Simulation summary

When Sn2S3Se (space group Cm) (Cm order with 42% unlike pairs) is calculated with PET-OMat-S (machine-learned potential) (remark: doubtful: it includes the strain energy of another functional's geometry), the energy per atom referenced to the Cm-ordered phase with 38% unlike pairs is 0.511 meV/atom.